First-principles data

Within r²SCAN, As2 La4 O3 S6 [Iba2] is found to have a ferroelectric switching barrier (upper bound) of 97.0 meV per atom, an upper bound on the polar well depth of 97.0 meV per atom, an upper bound on the ideal switching field of 57.1 MV/cm and an energy difference ΔE (non-polar reference minus polar structure) of 97.0 meV per atom. Ca4SmO(BO3)3 [Cm] was studied in r²SCAN (remark: 4f levels left out), where its ferroelectric switching barrier (upper bound) equals 168 meV per atom, its upper bound on the polar well depth equals 151 meV per atom, its upper bound on the ideal switching field equals 182 MV/cm and its energy difference ΔE (non-polar reference minus polar structure) equals 151 meV per atom. Within r²SCAN, La1 Nb1 O6 Ti1 [Pna21] is found to have a ferroelectric switching barrier (upper bound) of 50.2 meV per atom, an upper bound on the polar well depth of 50.2 meV per atom, an upper bound on the ideal switching field of 118 MV/cm and an energy difference ΔE (non-polar reference minus polar structure) of 50.2 meV per atom. B1 O2 Te1 Y1 [Cmc21] was studied in r²SCAN, where its ferroelectric switching barrier (upper bound) equals 281 meV per atom, its upper bound on the polar well depth equals 281 meV per atom, its upper bound on the ideal switching field equals 119 MV/cm and its energy difference ΔE (non-polar reference minus polar structure) equals 281 meV per atom. La4 O4 Se3 [Amm2] was studied in r²SCAN, where its ferroelectric switching barrier (upper bound) equals 4.1 meV per atom, its upper bound on the polar well depth equals 4.1 meV per atom, its upper bound on the ideal switching field equals 11.1 MV/cm and its energy difference ΔE (non-polar reference minus polar structure) equals 4.1 meV per atom. Within r²SCAN, ordered Ga0.125Al0.875N [Cm] is found to have a ferroelectric switching barrier (upper bound) of 378 meV per atom, an upper bound on the polar well depth of 218 meV per atom, an upper bound on the ideal switching field of 154 MV/cm and an energy difference ΔE (non-polar reference minus polar structure) of 218 meV per atom. S2 Te1 [C2] was studied in r²SCAN+rVV10, where its ferroelectric switching barrier (upper bound) equals 27.2 meV per atom, its upper bound on the polar well depth equals 27.2 meV per atom, its upper bound on the ideal switching field equals 4.0 MV/cm and its energy difference ΔE (non-polar reference minus polar structure) equals 27.2 meV per atom. Within r²SCAN, AlVO4 [Pnc2] is found to have a ferroelectric switching barrier (upper bound) of 356 meV per atom, an upper bound on the ideal switching field of 233 MV/cm and an energy difference ΔE (non-polar reference minus polar structure) of 356 meV per atom. Within r²SCAN, O12 Sc4 Ti3 [P1] is found to have a ferroelectric switching barrier (upper bound) of 76.7 meV per atom, an upper bound on the polar well depth of 76.7 meV per atom, an upper bound on the ideal switching field of 35.6 MV/cm and an energy difference ΔE (non-polar reference minus polar structure) of 76.7 meV per atom. Ba1 F7 Fe1 Ni1 [Cc] was studied in r²SCAN+U, where its ferroelectric switching barrier (upper bound) equals 172 meV per atom, its upper bound on the polar well depth equals 132 meV per atom, its upper bound on the ideal switching field equals 1114 MV/cm and its energy difference ΔE (non-polar reference minus polar structure) equals 132 meV per atom. Li7 O6 Ta1 [R3] was studied in r²SCAN, where its ferroelectric switching barrier (upper bound) equals 410 meV per atom, its upper bound on the polar well depth equals 79.0 meV per atom, its upper bound on the ideal switching field equals 245 MV/cm and its energy difference ΔE (non-polar reference minus polar structure) equals 410 meV per atom. Ba4OCl6 [P63mc] was studied in r²SCAN+rVV10, where its ferroelectric switching barrier (upper bound) equals 63.9 meV per atom, its upper bound on the polar well depth equals 63.9 meV per atom and its energy difference ΔE (non-polar reference minus polar structure) equals 63.9 meV per atom.